First-principles data

Task: estimate the PBEsol on HSE06 geometries result for a substitutional cobalt impurity in silicon (charge 0, spin 1/2, about C3v symmetry, nucleus: Co with 4 Si at 2.31 to 2.33 Å, part of the defect and with the most spin) (remark: not checked against measurements; not fully relaxed; another electronic state than HSE06's; may be spin-contaminated).
Answer: quadrupole coupling eQVzz/h of ⁵⁹Co -63.1 MHz

Q: What does PBEsol on HSE06 geometries give for a substitutional cobalt impurity at the gallium site in β-gallium oxide (charge +1, spin 1/2, on the Ga site with 6 O at a mean 2.00 Å, about Cs symmetry, nucleus: Co with 6 O at 1.84 to 1.95 Å, part of the defect and with the most spin) (remark: not checked against measurements)?
A: The quadrupole coupling eQVzz/h of ⁵⁹Co is -97.7 MHz.